Simulation summary

At the LAK ΔSCF on r²SCAN geometries level, amorphous In-Ga oxide (In:Ga = 1:2) (defect-free, quenched sample 5) (remark: such values missed their lab check; a learned potential made the glass) shows a change in the mean binding-energy difference O 1s less In 3d (relative to crystalline In2O3) of 0.10 eV and a change in the mean binding-energy difference O 1s less Ga 2p (relative to crystalline β-Ga2O3) of -0.27 eV. According to r²SCAN ΔSCF, the amorphous phase of In-Ga-Zn-O with 3:2:1 cation stoichiometry (quenched structure 3, no defects) (remark: such values missed their lab check; a learned potential made the glass) has a change in the mean binding-energy difference O 1s less In 3d (relative to crystalline In2O3) of 0.11 eV, a change in the mean binding-energy difference O 1s less Ga 2p (relative to crystalline β-Ga2O3) of -0.37 eV and a change in the mean binding-energy difference O 1s less Zn 2p (relative to crystalline ZnO) of -0.31 eV.